Relaxed structures from a DFT study of Sc on Zn's site in ZnS (F-43m)

They can include metastable forms and reference structures, such as a clean host or a free molecule. Learned potentials proposed many of the starting structures, and made any amorphous part.

A periodic cell (S128ScZn127, net moment 1 μB), relaxed in DD-r2SCAN (18.4% exact exchange):
256
Lattice="-10.7866 10.7866 10.7866 10.7866 -10.7866 10.7866 10.7866 10.7866 -10.7866" pbc="T T T"
S 9.439 9.44 -9.438
Zn 10.786 8.089 -8.091
Zn 5.394 5.396 -5.39
Zn 8.086 8.087 -5.402
S 12.144 6.709 -4.084
S 9.433 9.434 -4.054
S 6.708 12.146 -4.084
S 9.438 4.046 -4.046
S 4.051 4.052 -4.033
S 6.743 6.744 -4.044
S 4.044 9.439 -4.046
Zn 5.397 2.697 -2.691
Zn 10.786 2.7 -2.696
Zn 16.178 2.697 -2.692
Zn 2.696 5.398 -2.691
Zn 8.09 5.395 -2.697
Zn 13.485 5.388 -2.703
Zn 10.791 8.046 -2.749
Zn 5.394 8.091 -2.697
Zn 2.699 10.787 -2.696
Zn 8.044 10.792 -2.749
Zn 5.386 13.487 -2.703
Zn 2.695 16.179 -2.692
S 9.438 6.747 -1.35
S 6.746 9.439 -1.35
S 4.045 1.348 -1.347
S 14.827 1.35 -1.345
S 9.442 1.352 -1.345
S 1.347 4.047 -1.347
S 6.744 4.047 -1.346
S 12.133 4.05 -1.349
S 4.046 6.745 -1.346
S 1.35 9.443 -1.345
S 4.049 12.134 -1.349
S 1.349 14.828 -1.345
Zn -0.001 0 0
Zn 5.395 0 0
Zn 10.785 0 0
Zn 16.176 0 0
Zn 2.692 2.693 -0.001
Zn 8.092 2.7 0.001
Zn 13.479 2.7 0
Zn -0.001 5.396 0
Zn 5.382 5.383 -0.001
Zn 10.785 5.4 0
Zn 2.699 8.093 0.001
Zn 8.061 8.062 0.007
Zn -0.001 10.787 0
Zn 5.399 10.787 0
Zn 2.699 13.48 0
Zn -0.001 16.177 0
S 4.045 -1.348 1.348
S 1.346 1.347 1.349
S 6.744 1.35 1.346
S 17.526 1.348 1.348
S 12.129 1.352 1.346
S -1.349 4.047 1.348
S 4.038 4.039 1.348
S 14.827 4.047 1.347
S 9.438 4.05 1.35
S 1.349 6.745 1.346
S 4.049 9.439 1.35
S 1.35 12.131 1.346
S 4.046 14.829 1.347
S 1.347 17.527 1.348
S 6.72 6.721 1.359
S 12.133 6.747 1.351
S 6.746 12.135 1.351
S 9.344 9.345 1.468
Zn 2.696 0 2.695
Zn 8.098 0.002 2.689
Zn 13.473 -0.002 2.689
Zn 18.875 0.001 2.695
Zn -0.002 2.698 2.695
Zn 5.393 2.697 2.693
Zn 10.785 2.7 2.697
Zn 16.174 2.697 2.692
Zn 2.695 5.395 2.693
Zn 8.086 5.388 2.704
Zn 13.481 5.395 2.698
Zn 10.78 8.046 2.75
Zn 0.001 8.099 2.689
Zn 5.387 8.087 2.704
Zn 2.699 10.786 2.697
Zn 8.044 10.781 2.75
Zn -0.003 13.474 2.689
Zn 5.394 13.482 2.698
Zn 2.696 16.176 2.692
S 9.438 -4.045 4.047
S 14.834 -4.039 4.05
S 6.754 -1.35 4.032
S 1.348 -1.349 4.043
S 12.132 -1.35 4.045
S 17.525 -1.349 4.039
S -1.35 1.349 4.043
S 4.046 1.349 4.039
S 9.439 1.35 4.045
S 14.817 1.35 4.032
S 1.348 4.048 4.039
S 6.737 4.039 4.05
S 12.133 4.046 4.047
S 4.038 6.738 4.05
S -1.351 6.755 4.032
S -4.047 9.439 4.047
S 1.349 9.44 4.045
S -1.351 12.133 4.045
S 4.044 12.134 4.047
S -4.04 14.836 4.05
S 1.349 14.819 4.032
S -1.35 17.526 4.039
S 9.427 6.709 4.085
S 6.708 9.428 4.085
Zn 10.782 -5.374 5.417
Zn 2.702 -2.703 5.378
Zn 8.091 -2.696 5.392
Zn 13.481 -2.695 5.396
Zn -0.001 0 5.391
Zn 5.412 0.004 5.371
Zn 10.785 0 5.394
Zn 16.159 -0.003 5.371
Zn -2.704 2.703 5.378
Zn 2.698 2.7 5.384
Zn 8.09 2.695 5.396
Zn 13.48 2.696 5.392
Zn 0.002 5.413 5.371
Zn 5.39 5.391 5.396
Zn 10.789 5.374 5.417
Zn -2.697 8.092 5.392
Zn 2.694 8.091 5.396
Zn 8.082 8.084 5.41
Zn -5.375 10.783 5.417
Zn -0.001 10.787 5.394
Zn 5.373 10.79 5.417
Zn -2.696 13.483 5.396
Zn 2.695 13.481 5.392
Zn -0.005 16.16 5.371
S 9.437 -6.739 6.749
S 6.746 -4.049 6.738
S 4.076 -1.359 6.703
S 9.436 -1.347 6.743
S 6.74 1.348 6.741
S 12.135 1.347 6.743
S 1.351 1.353 6.732
S 4.041 4.043 6.742
S 14.825 4.049 6.738
S -1.36 4.078 6.703
S -4.05 6.747 6.738
S 1.347 6.741 6.741
S 12.134 6.739 6.749
S -6.74 9.438 6.749
S -1.348 9.437 6.743
S 9.436 9.438 6.745
S 1.345 12.136 6.743
S 6.738 12.136 6.749
S 4.048 14.826 6.738
S 12.136 -4.032 6.756
S 9.435 4.032 6.756
S 6.734 6.735 6.753
S 4.031 9.437 6.756
S -4.033 12.137 6.756
Zn 2.74 -0.005 8.038
Zn -0.007 2.741 8.038
Zn 10.786 -8.089 8.092
Zn 8.089 -5.392 8.095
Zn 5.398 -2.7 8.083
Zn 10.783 -2.688 8.098
Zn 8.086 0 8.09
Zn 5.391 2.695 8.09
Zn 10.788 2.688 8.098
Zn -2.701 5.399 8.083
Zn 2.694 5.392 8.09
Zn 8.088 5.389 8.096
Zn -5.393 8.09 8.095
Zn -0.002 8.087 8.09
Zn 5.388 8.089 8.096
Zn 10.785 8.089 8.092
Zn -8.09 10.787 8.092
Zn -2.689 10.785 8.098
Zn 2.687 10.789 8.098
Zn 8.088 10.786 8.092
S 1.44 -1.441 9.319
S -1.443 1.442 9.319
S 9.439 -9.44 9.439
S 6.746 -6.747 9.44
S 4.064 -4.065 9.429
S 9.436 -4.041 9.441
S 6.735 -1.347 9.438
S 4.038 1.348 9.436
S 9.434 1.344 9.442
S 1.347 4.039 9.436
S 6.738 4.042 9.441
S -4.067 4.066 9.429
S -6.749 6.748 9.44
S -1.348 6.736 9.438
S 4.041 6.74 9.441
S 9.437 6.74 9.44
S -9.441 9.44 9.439
S -4.042 9.437 9.441
S 1.343 9.435 9.442
S 6.739 9.439 9.44
Zn 8.092 -8.093 10.789
Zn 5.402 -5.403 10.788
Zn 2.724 -2.725 10.781
Zn 8.085 -2.693 10.786
Sc -0.001 0 10.787
Zn 5.386 0 10.787
Zn -2.726 2.725 10.781
Zn 2.724 2.725 10.794
Zn 8.085 2.693 10.788
Zn -5.404 5.403 10.788
Zn -0.001 5.387 10.787
Zn 5.402 5.403 10.786
Zn -8.095 8.094 10.789
Zn -2.694 8.086 10.786
Zn 2.692 8.086 10.788
Zn 8.092 8.094 10.786
S 6.738 -4.042 12.134
S 4.038 -1.348 12.138
S 9.434 -1.344 12.133
S 6.735 1.347 12.136
S -1.349 4.039 12.138
S 9.436 4.041 12.133
S 4.064 4.066 12.145
S -4.043 6.74 12.134
S 1.346 6.736 12.136
S 6.746 6.748 12.134
S -1.345 9.435 12.133
S 4.04 9.437 12.133
S 1.44 1.442 12.255
Zn 8.088 -5.389 13.479
Zn 5.391 -2.695 13.484
Zn 2.74 0.006 13.536
Zn 8.086 0.001 13.484
Zn 0.004 2.741 13.536
Zn 5.398 2.7 13.491
Zn -2.696 5.392 13.484
Zn 2.699 5.399 13.491
Zn 8.089 5.392 13.48
Zn -5.39 8.089 13.479
Zn -0.001 8.087 13.484
Zn 5.391 8.09 13.48
S 6.734 -6.735 14.821
S 4.041 -4.042 14.832
S 1.351 -1.352 14.842
S -1.354 1.353 14.842
S -4.044 4.043 14.832
S -6.736 6.735 14.821
S 4.076 1.359 14.871
S 1.358 4.078 14.871
Zn 5.39 -5.391 16.178
Zn 2.698 -2.699 16.19
Zn -0.001 0 16.184
Zn -2.701 2.7 16.19
Zn 2.702 2.703 16.196
Zn -5.392 5.391 16.178
S 1.348 1.349 17.532

A periodic cell (S128ScZn127, charge +1), relaxed in r2SCAN:
256
Lattice="-10.7804 10.7804 10.7804 10.7804 -10.7804 10.7804 10.7804 10.7804 -10.7804" pbc="T T T"
S 9.371 9.372 -9.372
Zn 10.806 8.03 -8.03
Zn 8.03 10.807 -8.03
S 9.423 6.722 -6.722
S 6.721 9.424 -6.722
Zn 5.39 5.39 -5.39
Zn 10.783 5.376 -5.376
Zn 8.082 8.082 -5.376
Zn 5.376 10.784 -5.376
S 4.041 4.042 -4.041
S 9.43 4.037 -4.037
S 14.818 4.046 -4.046
S 6.734 6.735 -4.038
S 12.125 6.737 -4.041
S 4.037 9.431 -4.037
S 9.431 9.432 -4.04
S 6.737 12.126 -4.041
S 4.045 14.819 -4.046
Zn 5.404 2.703 -2.703
Zn 10.781 2.692 -2.692
Zn 16.156 2.698 -2.698
Zn 2.703 5.404 -2.703
Zn 8.087 5.391 -2.693
Zn 13.473 5.39 -2.692
Zn 5.39 8.088 -2.693
Zn 10.78 8.084 -2.69
Zn 2.691 10.781 -2.692
Zn 8.084 10.781 -2.69
Zn 5.389 13.473 -2.692
Zn 2.698 16.156 -2.698
S 4.049 1.348 -1.348
S 9.432 1.346 -1.346
S 14.82 1.349 -1.348
S 6.739 4.043 -1.345
S 12.127 4.043 -1.347
S 1.348 4.05 -1.348
S 4.043 6.739 -1.345
S 9.432 6.738 -1.347
S 1.346 9.433 -1.346
S 6.737 9.433 -1.347
S 4.042 12.127 -1.347
S 1.348 14.821 -1.349
Sc 0 0 0
Zn 5.408 0 0
Zn 10.78 0 0
Zn 16.152 0 0
Zn 8.09 2.696 0
Zn 13.47 2.696 0.001
Zn 2.75 2.75 -0.026
Zn 0 5.408 0
Zn 5.404 5.404 -0.003
Zn 10.78 5.39 0
Zn 2.696 8.091 0
Zn 8.088 8.089 -0.001
Zn -0.001 10.78 0
Zn 5.39 10.78 0
Zn 2.696 13.47 0.001
Zn -0.001 16.153 0
S 4.049 -1.348 1.348
S 9.432 -1.346 1.346
S 14.82 -1.349 1.349
S 6.74 1.349 1.349
S 12.128 1.346 1.346
S 17.51 1.348 1.348
S 9.433 4.043 1.348
S 14.821 4.043 1.345
S -1.349 4.05 1.348
S 1.348 6.74 1.349
S 12.127 6.738 1.347
S -1.347 9.433 1.346
S 4.042 9.434 1.348
S 9.434 9.434 1.348
S 1.346 12.128 1.346
S 6.737 12.128 1.347
S -1.349 14.82 1.349
S 4.043 14.822 1.345
S 1.348 17.511 1.348
S 1.408 1.409 1.409
S 4.058 4.059 1.357
S 6.743 6.743 1.35
Zn 5.403 -2.703 2.703
Zn 10.781 -2.692 2.692
Zn 16.156 -2.698 2.698
Zn 8.09 -0.001 2.696
Zn 13.47 0.001 2.696
Zn 5.404 2.698 2.698
Zn 10.779 2.692 2.692
Zn 16.156 2.703 2.703
Zn -2.704 5.404 2.703
Zn 2.698 5.405 2.698
Zn 8.087 5.39 2.693
Zn 13.472 5.391 2.693
Zn -0.001 8.091 2.696
Zn 5.389 8.088 2.693
Zn 10.779 8.084 2.69
Zn -2.693 10.781 2.692
Zn 2.691 10.78 2.692
Zn 8.084 10.78 2.69
Zn 0 13.47 2.696
Zn 5.39 13.473 2.693
Zn -2.699 16.156 2.698
Zn 2.703 16.157 2.703
Zn 2.75 -0.026 2.75
Zn -0.027 2.75 2.75
S 4.041 -4.042 4.042
S 9.43 -4.037 4.037
S 14.818 -4.046 4.046
S 1.348 -1.348 4.05
S 6.739 -1.345 4.043
S 12.127 -1.347 4.043
S -1.349 1.348 4.05
S 9.433 1.347 4.043
S 14.821 1.345 4.043
S -4.042 4.042 4.042
S 6.742 4.046 4.046
S 12.13 4.037 4.037
S -1.346 6.739 4.043
S 4.045 6.742 4.046
S 9.435 6.737 4.041
S -4.038 9.431 4.037
S 1.347 9.434 4.043
S 6.737 9.435 4.041
S -1.348 12.127 4.043
S 4.037 12.13 4.037
S -4.046 14.819 4.046
S 1.345 14.822 4.043
S 4.058 1.357 4.059
S 1.356 4.059 4.059
Zn 5.39 -5.39 5.39
Zn 10.783 -5.376 5.376
Zn 2.703 -2.703 5.404
Zn 8.087 -2.693 5.391
Zn 13.473 -2.692 5.39
Zn -0.001 0 5.408
Zn 5.404 -0.003 5.404
Zn 10.78 0 5.39
Zn -2.704 2.703 5.404
Zn 2.698 2.698 5.405
Zn 8.087 2.692 5.39
Zn 13.472 2.693 5.391
Zn -5.391 5.39 5.39
Zn -0.004 5.404 5.404
Zn 5.39 5.39 5.39
Zn 10.777 5.376 5.376
Zn -2.693 8.088 5.391
Zn 2.692 8.088 5.39
Zn 8.077 8.077 5.377
Zn -5.377 10.784 5.376
Zn -0.001 10.78 5.39
Zn 5.376 10.777 5.376
Zn -2.693 13.473 5.39
Zn 2.692 13.473 5.391
S 9.423 -6.722 6.722
S 6.734 -4.038 6.735
S 12.125 -4.041 6.737
S 4.043 -1.345 6.739
S 9.432 -1.347 6.738
S 1.348 1.349 6.74
S 6.743 1.35 6.743
S 12.127 1.347 6.738
S -1.346 4.043 6.739
S 4.045 4.046 6.742
S 9.434 4.041 6.737
S -4.039 6.735 6.735
S 1.349 6.743 6.743
S 6.738 6.739 6.739
S 12.137 6.722 6.722
S -6.722 9.424 6.722
S -1.347 9.433 6.738
S 4.041 9.435 6.737
S 9.432 9.432 6.731
S -4.042 12.126 6.737
S 1.346 12.128 6.738
S 6.721 12.137 6.722
Zn 10.806 -8.03 8.03
Zn 10.754 8.03 8.03
Zn -8.031 10.807 8.031
Zn 8.03 10.754 8.03
Zn 8.082 -5.376 8.082
Zn 5.39 -2.693 8.088
Zn 10.78 -2.69 8.084
Zn 2.696 -0.001 8.091
Zn 8.088 -0.001 8.089
Zn -0.001 2.696 8.091
Zn 5.389 2.692 8.088
Zn 10.779 2.69 8.084
Zn -2.693 5.391 8.088
Zn 2.692 5.39 8.088
Zn 8.077 5.376 8.077
Zn -5.376 8.082 8.082
Zn -0.001 8.089 8.089
Zn 5.376 8.077 8.077
Zn -2.69 10.781 8.084
Zn 2.689 10.78 8.084
S 9.371 -9.372 9.372
S 6.721 -6.722 9.424
S 4.037 -4.037 9.431
S 9.431 -4.04 9.432
S 1.346 -1.346 9.433
S 6.737 -1.347 9.433
S -1.347 1.346 9.433
S 4.042 1.347 9.434
S 9.434 1.348 9.434
S -4.038 4.037 9.431
S 1.347 4.043 9.434
S 6.737 4.041 9.435
S -6.722 6.722 9.424
S -1.347 6.738 9.433
S 4.041 6.737 9.435
S 9.432 6.73 9.432
S -9.372 9.372 9.372
S -4.041 9.432 9.432
S 1.347 9.434 9.434
S 6.73 9.432 9.432
Zn 8.03 -8.03 10.807
Zn 5.376 -5.376 10.784
Zn 2.691 -2.692 10.781
Zn 8.084 -2.69 10.781
Zn -0.001 0 10.781
Zn 5.39 0 10.781
Zn -2.693 2.692 10.781
Zn 2.691 2.692 10.78
Zn 8.084 2.69 10.78
Zn -5.377 5.376 10.784
Zn -0.001 5.39 10.781
Zn 5.376 5.376 10.777
Zn -8.031 8.03 10.807
Zn 8.03 8.03 10.754
Zn -2.691 8.084 10.781
Zn 2.689 8.084 10.78
S 6.737 -4.041 12.126
S 4.042 -1.347 12.127
S 1.346 1.346 12.128
S 6.737 1.347 12.128
S -1.348 4.043 12.127
S 4.037 4.037 12.13
S -4.042 6.737 12.126
S 1.346 6.738 12.128
S 6.721 6.722 12.137
Zn 5.389 -2.692 13.473
Zn 2.696 0.001 13.47
Zn 0 2.696 13.47
Zn 5.39 2.693 13.473
Zn -2.693 5.39 13.473
Zn 2.692 5.391 13.473
S 4.045 -4.046 14.819
S 1.348 -1.349 14.821
S -1.349 1.349 14.821
S 4.043 1.345 14.822
S -4.046 4.046 14.819
S 1.345 4.043 14.822
Zn 2.698 -2.698 16.156
Zn -0.001 0 16.153
Zn -2.699 2.698 16.156
Zn 2.703 2.703 16.157
S 1.348 1.348 17.511

A periodic cell (S128ScZn127, net moment 1 μB), relaxed in r2SCAN:
256
Lattice="-10.7804 10.7804 10.7804 10.7804 -10.7804 10.7804 10.7804 10.7804 -10.7804" pbc="T T T"
S 9.433 9.434 -9.433
Zn 5.391 5.392 -5.387
Zn 8.081 8.083 -5.4
S 12.137 6.707 -4.081
S 9.428 9.429 -4.054
S 6.705 12.138 -4.082
S 4.049 4.05 -4.03
S 9.433 4.044 -4.044
S 6.739 6.74 -4.042
S 4.042 9.434 -4.044
Zn 5.394 2.696 -2.689
Zn 10.78 2.699 -2.695
Zn 16.168 2.696 -2.69
Zn 2.695 5.395 -2.689
Zn 8.086 5.392 -2.695
Zn 13.477 5.386 -2.702
Zn 10.785 8.043 -2.747
Zn 5.391 8.087 -2.696
Zn 2.697 10.781 -2.695
Zn 8.041 10.786 -2.747
Zn 5.384 13.478 -2.702
Zn 2.694 16.169 -2.69
S 6.742 9.434 -1.35
S 4.044 1.348 -1.346
S 14.818 1.349 -1.344
S 9.436 1.351 -1.344
S 1.346 4.045 -1.346
S 6.741 4.046 -1.345
S 12.126 4.049 -1.348
S 4.044 6.742 -1.345
S 9.433 6.744 -1.35
S 1.35 9.437 -1.344
S 4.047 12.127 -1.348
S 1.348 14.819 -1.345
Zn -0.001 0 0
Zn 5.392 0 0
Zn 10.779 0 0
Zn 16.166 0 0
Zn 2.691 2.692 -0.001
Zn 8.088 2.699 0.001
Zn 13.471 2.699 0
Zn -0.001 5.393 0
Zn 5.381 5.382 -0.001
Zn 10.779 5.397 0.001
Zn 2.698 8.089 0.001
Zn 8.057 8.059 0.005
Zn -0.001 10.781 0.001
Zn 5.395 10.781 0.001
Zn 2.698 13.472 0
Zn -0.001 16.168 0
S 4.044 -1.347 1.347
S 1.345 1.347 1.347
S 6.741 1.349 1.345
S 17.515 1.348 1.347
S 12.122 1.351 1.345
S -1.349 4.045 1.347
S 4.037 4.038 1.347
S 9.433 4.049 1.349
S 14.818 4.046 1.346
S 1.348 6.742 1.345
S 4.047 9.434 1.349
S 1.35 12.124 1.345
S 4.044 14.819 1.346
S 1.346 17.516 1.347
S 6.719 6.72 1.358
S 12.126 6.744 1.351
S 6.742 12.127 1.351
S 9.344 9.347 1.46
Zn 2.695 0 2.693
Zn 8.093 0.002 2.688
Zn 13.465 -0.002 2.688
Zn 18.863 0 2.693
Zn -0.001 2.696 2.693
Zn 5.391 2.695 2.691
Zn 10.779 2.699 2.696
Zn 16.165 2.696 2.69
Zn 2.694 5.392 2.691
Zn 8.082 5.386 2.703
Zn 13.472 5.392 2.696
Zn 10.774 8.043 2.748
Zn 0.001 8.094 2.688
Zn 5.384 8.083 2.703
Zn 2.697 10.78 2.696
Zn 8.041 10.775 2.748
Zn -0.003 13.467 2.688
Zn 5.391 13.474 2.697
Zn 2.695 16.166 2.69
Zn -0.001 18.865 2.693
S 9.433 -4.044 4.045
S 14.825 -4.038 4.047
S 1.347 -1.348 4.039
S 6.75 -1.35 4.029
S 12.125 -1.349 4.042
S 17.514 -1.348 4.036
S -1.349 1.348 4.039
S 4.044 1.348 4.036
S 9.434 1.349 4.042
S 14.809 1.35 4.029
S 1.347 4.045 4.036
S 6.733 4.038 4.047
S 12.126 4.044 4.045
S 4.036 6.734 4.047
S -1.351 6.751 4.029
S -4.045 9.434 4.045
S 1.348 9.435 4.043
S -1.35 12.126 4.043
S 4.042 12.127 4.045
S -4.039 14.827 4.047
S 1.348 14.81 4.029
S -1.349 17.516 4.036
S 9.421 6.707 4.082
S 6.705 9.423 4.083
Zn 10.776 -5.371 5.414
Zn 2.701 -2.701 5.373
Zn 8.086 -2.694 5.389
Zn 13.474 -2.693 5.392
Zn -0.001 0 5.386
Zn 5.409 0.003 5.367
Zn 10.779 0 5.391
Zn 16.15 -0.003 5.367
Zn -2.703 2.702 5.373
Zn 2.697 2.698 5.381
Zn 8.085 2.693 5.392
Zn 13.472 2.695 5.389
Zn 0.002 5.409 5.367
Zn 5.387 5.388 5.393
Zn 10.783 5.371 5.414
Zn -2.695 8.087 5.389
Zn 2.692 8.086 5.393
Zn 8.078 8.079 5.408
Zn -5.372 10.777 5.414
Zn -0.001 10.781 5.391
Zn 5.37 10.784 5.414
Zn -2.694 13.475 5.393
Zn 2.693 13.474 5.389
Zn -0.004 16.152 5.367
S 9.431 -6.735 6.745
S 6.742 -4.046 6.734
S 4.073 -1.358 6.699
S 9.43 -1.346 6.739
S 6.736 1.347 6.737
S 12.128 1.346 6.739
S 1.351 1.352 6.727
S 4.039 4.04 6.738
S 14.817 4.046 6.734
S -1.359 4.073 6.699
S -4.047 6.743 6.734
S 1.346 6.737 6.737
S 6.73 6.731 6.75
S 12.128 6.735 6.745
S -6.736 9.432 6.745
S -1.347 9.432 6.739
S 9.431 9.432 6.742
S 1.345 12.129 6.739
S 6.734 12.129 6.745
S 4.045 14.818 6.734
S 12.129 -4.03 6.752
S 9.43 4.03 6.752
S 4.028 9.431 6.752
S -4.031 12.13 6.752
Zn 2.737 -0.005 8.033
Zn -0.007 2.737 8.034
Zn 10.78 -8.084 8.088
Zn 8.084 -5.389 8.09
Zn 5.394 -2.697 8.078
Zn 10.777 -2.686 8.094
Zn 8.081 0 8.085
Zn 5.387 2.693 8.085
Zn 10.781 2.686 8.094
Zn -2.699 5.395 8.079
Zn 2.692 5.388 8.085
Zn 8.083 5.385 8.091
Zn -5.39 8.085 8.09
Zn -0.002 8.082 8.085
Zn 5.384 8.084 8.091
Zn 10.779 8.084 8.088
Zn -8.085 10.781 8.088
Zn -2.687 10.779 8.094
Zn 2.685 10.783 8.094
Zn 8.083 10.78 8.088
S 1.434 -1.434 9.321
S -1.436 1.434 9.321
S 9.433 -9.434 9.434
S 6.741 -6.742 9.435
S 4.059 -4.06 9.424
S 9.43 -4.039 9.436
S 6.731 -1.346 9.432
S 4.036 1.346 9.43
S 9.428 1.343 9.436
S 1.345 4.036 9.431
S 6.734 4.039 9.435
S -4.062 4.061 9.424
S -6.744 6.743 9.435
S -1.347 6.732 9.432
S 4.038 6.735 9.435
S 9.432 6.736 9.435
S -9.435 9.434 9.434
S -4.04 9.431 9.436
S 1.342 9.43 9.436
S 6.735 9.433 9.435
Zn 8.087 -8.088 10.782
Zn 5.397 -5.398 10.782
Zn 2.721 -2.722 10.777
Zn 8.08 -2.691 10.78
Sc -0.001 0.001 10.781
Zn 5.383 0 10.781
Zn -2.723 2.722 10.777
Zn 2.721 2.722 10.785
Zn 8.08 2.692 10.782
Zn -5.4 5.399 10.782
Zn -0.001 5.384 10.781
Zn 5.398 5.399 10.78
Zn -8.089 8.088 10.782
Zn -2.692 8.081 10.78
Zn 2.69 8.081 10.782
Zn 8.087 8.088 10.779
S 6.734 -4.039 12.127
S 4.036 -1.346 12.131
S 9.428 -1.343 12.126
S 6.731 1.346 12.13
S -1.347 4.036 12.131
S 9.43 4.039 12.126
S 4.06 4.061 12.138
S -4.04 6.735 12.127
S 1.345 6.732 12.13
S 6.741 6.743 12.127
S -1.344 9.43 12.125
S 4.037 9.431 12.126
S 1.434 1.434 12.241
Zn 8.083 -5.385 13.47
Zn 5.387 -2.693 13.477
Zn 2.737 0.005 13.529
Zn 8.081 0.001 13.477
Zn 0.004 2.738 13.528
Zn 5.394 2.698 13.483
Zn -2.694 5.388 13.477
Zn 2.696 5.395 13.483
Zn 8.084 5.389 13.472
Zn -5.386 8.084 13.47
Zn -0.001 8.082 13.476
Zn 5.387 8.085 13.472
S 6.73 -6.731 14.812
S 4.039 -4.04 14.824
S 1.351 -1.352 14.835
S -1.353 1.352 14.835
S -4.041 4.04 14.824
S -6.732 6.731 14.812
S 4.073 1.358 14.863
S 1.357 4.073 14.863
Zn 5.387 -5.388 16.169
Zn 2.697 -2.698 16.181
Zn -0.001 0 16.176
Zn -2.699 2.698 16.181
Zn 2.701 2.702 16.188
Zn -5.389 5.388 16.169
S 1.347 1.348 17.523
